DFT results

HSE06 run on 3C-gallium(III) phosphide, bismuth incorporated on the gallium sublattice (remark: spin-orbit coupling matters here, and is left out) finished: (2+/+) defect level above the top of the valence band = 0.51 eV, (2+/+) defect level below the bottom of the conduction band = 1.75 eV, (+/0) defect level above the top of the valence band = 1.03 eV, (+/0) defect level below the bottom of the conduction band = 1.23 eV
r²SCAN run on hexagonal lanthana [P-3m1, no. 164], nickel incorporated on the lanthanum sublattice, overall spin moment 2 μB when the defect charge is -1, 1 μB when it is -2, metastable arrangement when it is -2 (remark: it has rearranged away from the named sites; this method missed its lab check) finished: (-/2-) defect level above the top of the valence band = 2.78 eV, (-/2-) defect level below the bottom of the conduction band = 1.45 eV